[r2SCAN] CdCu4Ho in F-43m, cubic: ρ_calc = 9.78 g/cm³, energy relative to competing phases = -60 meV per atom, DOS at EF = 0.43 per eV per atom
[r2SCAN] (0001)-oriented Zr2Mg surface in R-3m, rhombohedral (remark: on the Zr side of (0001), nearest to Zr): DFT-r2SCAN reaction barrier for H2 dissociation starting from the free molecule and clean surface = 0.019 eV
[the study of a defect (r²SCAN, against HSE06's band edges)] zinc-blende GeSi, Ga_Ge defect: formation energy of the defect with the Fermi level at mid-gap, under growth conditions that favour it = 0.22 eV
[r2SCAN] (2 2 1)-oriented GaNbTi2 surface in Cmcm, orthorhombic: work function Φ = 4.30 eV
[the study of adsorption in HSE06 (starting from r²SCAN's structures)] (1 0 0)-oriented TiLi2TeO6 surface in Pnn2, orthorhombic: NH3 adsorption energy (HSE06) = -1.05 eV
[r2SCAN] ErNiGeSi2 in Cmmm: E_f = -0.68 eV per atom
[r2SCAN] (0 1 0)-oriented ZnCd2O3 surface in Cmc21, orthorhombic: ionization potential (IP) = 5.72 eV
[HSE06] MgHgCd2Te4 in I-42m: computed minimum direct band gap = 1.60 eV
[r²SCANh] Zn16Ti16O47Te in P1, no spin: E_f = -2.57 eV per atom
[r²SCAN, against HSE06's band edges] Al2Si2O7 in C2/c, monoclinic, Zn_i defect: donor energy level below the bottom of the conduction band = 2.54 eV, defect acceptor level above the valence band edge = 5.81 eV, depth of the defect's deepest level from the nearer band edge = 2.54 eV
[an optimally tuned hybrid (PBE-based)] Rb2Ti4O9 (rubidium tetratitanate) in C2/m, monoclinic: tuned amount of Fock exchange in the short range = 24.4 %, Wannier spread Ω of the orbital used for tuning = 1.32 Å²
[r²SCAN+U] CaNi2FeP3O12 in Imma, orthorhombic, V_O[0] defect, oxygen chemical potential at its upper limit: E_form = 4.20 eV
[r2SCAN] Ag4BaAs2 in R-3m, rhombohedral: elastic shear modulus = 18 GPa, Young's modulus = 50 GPa
[r²SCAN, against HSE06's band edges] BiTaO4 in Pnna, interstitial Co: depth of the defect's deepest level from the nearer band edge = 2.18 eV
[r²SCAN+rVV10] (1 0 -1)-oriented Zr3HfS6 surface in C2/m, monoclinic: surface energy = 0.74 J/m²
[r2SCAN] FeMo17N36 in Cm: ρ_calc = 7.16 g/cm³, energy relative to competing phases = 88 meV per atom, cohesive energy per atom = 5.39 eV per atom, DOS at EF = 0.07 per eV per atom
[HSEsol] BeB2C2 in Pmmn, orthorhombic: net spin moment = 0.00 μ_B/atom
[HSE06] HfCuTlS3 in Cmcm, orthorhombic: computed band gap Eg = 1.74 eV
[r²SCAN+U] FeTi5Nb18O36 in P3: bulk modulus B = 163 GPa
[r²SCAN+U, at the ground state's structure] YLuO3 in P3m1, trigonal: Ce(III) 5d level depth below EC (est.) = 0.83 eV
[r2SCAN] A15 Mo3Ga in Pm-3n: elastic shear modulus = 127 GPa, Young's modulus = 325 GPa
[r2SCAN] MoSBr in F-43m, (210) surface: surface energy = 0.52 J/m²
[RPBE] (0001)-oriented Ir3Fe2 surface in R-3m, rhombohedral (remark: on (0001), next to Ir): RPBE activation energy for O2* dissociation = 0.23 eV, RPBE dissociative adsorption energy of O2 (adjacent fragments) = -0.46 eV
[r2SCAN] GaFe2Si in P4/mmm, tetragonal: ρ_calc = 8.00 g/cm³, energy relative to competing phases = 141 meV per atom, cohesive energy per atom = 4.27 eV per atom, DOS at EF = 0.71 per eV per atom